First-principles data

## WGaP [C2], +4.5% biaxial strain in (001), no Poisson relaxation
optB88-vdW results
average DOS within approximately ±0.2 eV of the Fermi level: 0.335 states/eV per atom